## RbNaInCl3 [P21/m]
r2SCAN with spin–orbit coupling results
valence spin splitting: 0.00 meV
valence spin splitting coefficient α: 0.00 eV Å
conduction spin splitting: 0.00 meV
conduction spin splitting coefficient α: 0.00 eV Å

## LuGaO3 [P63/mmc]
r2SCAN with spin–orbit coupling results
valence spin splitting: 0.00 meV
valence spin splitting coefficient α: 0.00 eV Å
conduction spin splitting: 0.00 meV
conduction spin splitting coefficient α: 0.00 eV Å

## KC3O3 [Fddd]
r2SCAN with spin–orbit coupling results
valence spin splitting: 0.00 meV
valence spin splitting coefficient α: 0.00 eV Å
conduction spin splitting: 0.00 meV
conduction spin splitting coefficient α: 0.00 eV Å

## RbNaTl2Cl4 [P2/m]
r2SCAN with spin–orbit coupling results
valence spin splitting: 0.00 meV
valence spin splitting coefficient α: 0.00 eV Å
conduction spin splitting: 0.00 meV
conduction spin splitting coefficient α: 0.00 eV Å